| compound | space group | case | theory | remark | result |
|---|---|---|---|---|---|
| GaAl2CuLa | I4mm | - | r2SCAN | - | lattice constant a 4.240 Å; lattice constant c 10.73 Å; density 5.616 g/cm³; mean distance to the nearest neighbour 2.597 Å; shortest distance from Al to its first shell of neighbours 2.464 Å; longest distance from Al to its first shell of neighbours 2.998 Å |
| ZnCdCaO3 | P2_1/m | - | PBEsol | without LO-TO splitting | highest zone-center phonon 496 cm⁻¹ |
| Cu2Hf3 | I4/mmm | at 4 GPa | r2SCAN | - | lattice constant a 3.195 Å; lattice constant c 16.90 Å; density 12.75 g/cm³; mean distance to the nearest neighbour 2.733 Å; mean distance from the Hf site to its first shell of neighbours 3.052 Å |
| Na2HgGeTeSSe2 | P1 | - | PET-OMAD-S (machine-learned potential) | - | bulk modulus 26 GPa |
| MgCdSi2As4 | I-4 | - | PBEsol | - | electron effective mass 0.12 electron masses |
| trigonal Se | P3121 | +2% uniaxial strain along [0001] | r2SCAN+D3(BJ) | - | mean transverse strain -1.394 % |
| In2GaAlAsP3 | Cm | - | MACE-MPA-0+D3(BJ) (machine-learned potential) | - | highest zone-centre vibration of the computed cell 405.2 cm⁻¹; energy of mixing from In2GaAlAs4 and In2GaAlP4 in the Cm structure -3.497 meV/atom |
| In5As2Sb3 | Imm2 | -1.5% biaxial strain in the (001) plane | PBEsol | - | lowest optical phonon at the zone centre (negative if imaginary) 32.28 cm⁻¹ |